Calculated properties

| crystal | case | theory | remark | thermochemical threshold energy at 0 K [eV] |
|---|---|---|---|---|
| reaction SnOF2(g) + e⁻ → SnF2⁺(g) + O(g) + 2e⁻ | - | ωB97M-V//ωB97X-D3(BJ) | not checked against measurements | 12.86 |
| the gas-phase dissociative ionization e⁻ + CaS → Ca + S⁺ + 2 e⁻ | - | CCSD(T)//ωB97X-D3(BJ) | not checked against measurements | 13.42 |
| reaction IrO(OH)2(g) + e⁻ → Ir(OH)2⁺(g) + O(g) + 2e⁻ | - | B2GP-PLYP-D3(BJ)//ωB97X-D3(BJ) | not checked against measurements; includes a large, rough spin-orbit shift | 13.42 |
| the gas-phase dissociative ionization e⁻ + MoCl4(NCMe)2 → MoCl4(NCMe) + MeCN⁺ + 2 e⁻ | NCMe: acetonitrile | B2GP-PLYP-D3(BJ)//ωB97X-D3(BJ) | not checked against measurements | 12.63 |
| Mo(CO)3(PH3)⁺ + CO + 2e⁻ channel in electron ionization of gas-phase Mo(CO)4(PH3) | - | r2SCAN-D4//ωB97X-D3(BJ) | not checked against measurements | 9.45 |
| the gas-phase dissociative ionization e⁻ + InPhCl2 → InPhCl + Cl⁺ + 2 e⁻ | - | PBE0-D3(BJ)//ωB97X-D3(BJ) | not checked against measurements | 16.87 |
| gas-phase dissociative electron attachment e⁻ + B(vinyl) → B + C2H3⁻ | - | r2SCAN-D4//ωB97X-D3(BJ) | not checked against measurements | 3.56 |
| O⁺ fragment ion production via e⁻ + BOF2 → BF2 + O⁺ + 2e⁻ in the gas phase | - | r2SCAN-D4//ωB97X-D3(BJ) | not checked against measurements | 19.40 |
| reaction GaCl(OH)2(g) + e⁻ → Ga(OH)2⁺(g) + Cl(g) + 2e⁻ | - | PBE0-D3(BJ)//ωB97X-D3(BJ) | not checked against measurements | 12.02 |
| gas-phase dissociative ionization e⁻ + Sn(CH2Ph)Cl3 → SnCl3 + CH2Ph⁺ + 2 e⁻ | - | PBE0-D3(BJ)//ωB97X-D3(BJ) | not checked against measurements | 9.57 |
| gas-phase dissociative ionization e⁻ + Zr(OEt) → Zr⁺ + OEt + 2 e⁻ | - | PBE0-D3(BJ)//ωB97X-D3(BJ) | not checked against measurements; an atom's spin-orbit lowering may be too small; a structure keeps a stray imaginary mode | 11.02 |
| reaction CFClBrI(g) + e⁻ → CFClBr⁺(g) + I(g) + 2e⁻ | - | PBE0-D3(BJ)//ωB97X-D3(BJ) | - | 9.90 |
| gas-phase dissociative ionization e⁻ + In(C5Me5)Me → In(C5Me5)⁺ + CH3 + 2 e⁻ | - | r2SCAN-D4//ωB97X-D3(BJ) | not checked against measurements | 7.05 |
| gas-phase ion-pair formation e⁻ + InMe2(NHtBu) → InMe2⁻ + NHtBu⁺ (rearranged) + e⁻ | - | PBE0-D3(BJ)//ωB97X-D3(BJ) | not checked against measurements | 6.65 |
| the gas-phase ion-pair formation e⁻ + Mo(CO)4(PH3) → Mo(CO)3(PH3)⁻ + CO⁺ + e⁻ | - | PBE0-D3(BJ)//ωB97X-D3(BJ) | not checked against measurements | 14.48 |
| Br⁺ fragment ion production via e⁻ + SiHFBrI → SiHFI + Br⁺ + 2e⁻ in the gas phase | - | r2SCAN-D4//ωB97X-D3(BJ) | not checked against measurements | 15.73 |
| the gas-phase ion-pair formation e⁻ + HNiPr2 → NiPr2⁺ (rearranged) + H⁻ + e⁻ | parent molecule: diisopropylamine | PBE0-D3(BJ)//ωB97X-D3(BJ) | not checked against measurements | 8.39 |
| gas-phase dissociative electron attachment e⁻ + Ru(iPrCp)2 → Ru(iPrCp)⁻ + iPrCp | - | r2SCAN-D4//ωB97X-D3(BJ) | not checked against measurements; a ground state's spin is unsure | 5.19 |
| BCl3⁺ + PH3 + 2e⁻ channel in electron ionization of gas-phase BCl3(PH3) | - | ωB97M-V//ωB97X-D3(BJ) | not checked against measurements | 11.58 |
| GaH⁺ + NH3 + 2e⁻ channel in electron ionization of gas-phase GaH(NH3) | - | CCSD(T)//ωB97X-D3(BJ) | not checked against measurements | 8.85 |
| gas-phase DEA reaction CHClBr2 + e⁻ → CHClBr + Br⁻ | - | CCSD(T)//ωB97X-D3(BJ) | not checked against measurements | -0.75 |
| O atom elimination from SiOCl(OH) upon gas-phase electron capture to leave the SiCl(OH)⁻ anion | - | CCSD(T)//ωB97X-D3(BJ) | not checked against measurements | 5.13 |
| ion-pair production in the gas phase (e + NbO(NH2)2 → Nb(NH2)2⁺ + O⁻ + e) | - | B2GP-PLYP-D3(BJ)//ωB97X-D3(BJ) | not checked against measurements | 12.92 |
| gas-phase dissociative ionization e⁻ + iPrCpH → C8H11⁺ (SMILES C[C](C)C1=CC=CC1) + H + 2 e⁻ | parent molecule: 1-isopropylcyclopentadiene | PBE0-D3(BJ)//ωB97X-D3(BJ) | - | 9.36 |
| the gas-phase dissociative ionization e⁻ + CF3SO3H → SO2(OH)⁺ + CF3 + 2 e⁻ | parent molecule: trifluoromethanesulfonic acid | PBE0-D3(BJ)//ωB97X-D3(BJ) | not checked against measurements | 12.36 |
| the gas-phase dissociative electron attachment e⁻ + EtCp → C5H4⁻ (SMILES [C]1C=CC=C1) + C2H5 | parent molecule: ethylcyclopentadienyl radical | ωB97M-V//ωB97X-D3(BJ) | not checked against measurements | 2.74 |
| gas-phase dissociative electron attachment e⁻ + BEt2Cl → BEtCl + C2H5⁻ | - | CCSD(T)//ωB97X-D3(BJ) | not checked against measurements | 4.55 |
| gas-phase ion-pair formation e⁻ + FeCpH(CO) → FeCp(CO)⁺ + H⁻ + e⁻ | - | ωB97M-V//ωB97X-D3(BJ) | not checked against measurements; a ground state's spin is unsure | 8.47 |
| F⁺ fragment ion production via e⁻ + CF2 → CF + F⁺ + 2e⁻ in the gas phase | - | ωB97M-V//ωB97X-D3(BJ) | - | 22.80 |
| ion-pair production in the gas phase (e + SiHClI2 → SiClI2⁺ + H⁻ + e) | - | ωB97M-V//ωB97X-D3(BJ) | not checked against measurements | 10.26 |
| gas-phase ion-pair formation e⁻ + SiMe(OH)3 → Si(OH)3⁺ + CH3⁻ + e⁻ | - | r2SCAN-D4//ωB97X-D3(BJ) | not checked against measurements | 10.78 |
| I atom elimination from CoI2 upon gas-phase electron capture to leave the CoI⁻ anion | - | PBE0-D3(BJ)//ωB97X-D3(BJ) | not checked against measurements; a ground state's spin is unsure | 1.45 |